[PBEsol] Ga5In2As6Sb (Imm2), point defect V_As^0 (site 6 of 6), supercell size: 28 atoms (remark: doubtful): net spin moment of the cell = 0.359 μB, largest spin moment on one atom = 0.033 μB
[r2SCAN] AgPdPt2Mg4 (R-3m): energy of formation = -0.70 eV/atom
[PBEsol] dibarium trisilicate(100) slab (P21/c), 12.4 Å thin film: surface energy = 0.63 J/m2
[LDA] Te6As7P (Pm): density of states within about 0.4 eV of the Fermi level = 0.219 states/eV per atom
[HSE06] MnCrNb2 (P4/mmm), point defect V_Cr^0, 32-site supercell, all Δμ = 0 relative to the elemental phases (remark: doubtful: it includes the strain energy of another functional's geometry): defect formation energy = 1.01 eV
[HSE06] PtAs(10-10) slab (P63/mmc), 13.4 Å thin film: computed band gap = 0.00 eV
[HISS] MnCs2Br6(111) slab (Fm-3m), 12.2 Å thin film: computed band gap = 1.59 eV
[r2SCAN] D022 VPd3 (I4/mmm), Mo substituting for V, 1 in 8: substitution energy = 0.69 eV
[rev-vdW-DF2] cubic yttria, point defect Na_Y (site 1 of 2), 1 of 16 replaced: computed widest gap near the Fermi level = 4.108 eV, computed gap between filled and empty levels = 0.000 eV; vs experiment: undoped Y2O3 (Ia-3): band gap 5.6 eV (approximate)
[r2SCAN] CdSe (P42/mnm), (001) surface, 10.8 Å film: surface energy = 0.38 J/m2
[PBEsol] CoIr3Si2 (Pmc21): density of states within about 0.4 eV of the Fermi level = 0.650 states/eV per atom, spin polarisation near the Fermi level = -4.12 %, shear modulus (Hill average) = 110.7 GPa, Young's modulus (Hill average) = 293.8 GPa, largest spin moment on one atom = 0.460 μB, Poisson's ratio (Hill average) = 0.328
[TM] MgCoCrS4 (Imma), Bi substituting for S (next to 2 Co, 1 Cr and 1 Mg), 1 in 16 (remark: doubtful: it includes the strain energy of another functional's geometry): substitution energy = 4.32 eV
[r2SCAN] Ga4Cr3 (C2/m), point defect Sb_Cr (next to 5 Cr and 7 Ga), 1 of 18 replaced (remark: doubtful: the cells may be in different spin or electronic states, so their differences needn't come from the stated change): lattice constant a = 10.77 Å, lattice constant b = 8.156 Å, lattice constant c = 8.203 Å, mean distance from the doped site to its 12 nearest neighbours = 2.972 Å, change in volume per atom = 18.21 %
[TPSSh] Sn2BaCs2Te4 (C2/m): computed widest gap near the Fermi level = 1.185 eV, computed gap between filled and empty levels = 1.185 eV
[PBEsol] Ni5Rh2Ir (I4/mmm), point defect In_Ir, 1 of 4 replaced: lattice constant a = 5.174 Å, lattice constant c = 7.129 Å, mean distance from the doped site to its 12 nearest neighbours = 2.615 Å, change in volume per atom = 1.351 %
[r2SCAN+rVV10] MnPt2Cu6 (C2/m), (100) surface, 10.5 Å film (remark: not the ground state): density of states within about 0.2 eV of the Fermi level = 0.386 states/eV per atom, spin polarisation near the Fermi level = -6.86 %, largest spin moment on one atom = 3.981 μB
[r2SCAN] Cs2HfBrI5 (I4mm), neutral I-on-Hf antisite, 36-atom cell: net spin moment of the cell = 1 μB, largest spin moment on one atom = 0.314 μB
[PBEsol] Ru3Cr(100) slab (Imm2), 6.7 Å thin film (remark: doubtful): net moment = 0.14 μB/atom
[v2-sregTM] CaPtSb (Pnma), Si substituting for Sb, 1 in 8: density of states within about 0.4 eV of the Fermi level = 0.389 states/eV per atom
[r2SCAN+D4] LuLa3O6 (Cm): mean electron mass = 1.52 m_e
[r2SCAN+rVV10] Pd7Cr3(010) slab (C2/m), 7.7 Å thin film (remark: not the ground state): net moment = 1.14 μB/atom
[r2SCAN+rVV10] Al3CrLa2(10-10) slab (P63/mmc), 4.9 Å thin film: density of states within about 0.2 eV of the Fermi level = 0.713 states/eV per atom, spin polarisation near the Fermi level = 6.48 %, largest spin moment on one atom = 3.718 μB
[PBEsol] Ta3Ba2NaO9 (P-3m1), point defect Ba_i^0, supercell size: 30 atoms: density of states within about 0.4 eV of the Fermi level = 0.210 states/eV per atom
[r2SCAN+rVV10] V2PdS2Se4 (C2/m): density of states within about 0.2 eV of the Fermi level = 0.261 states/eV per atom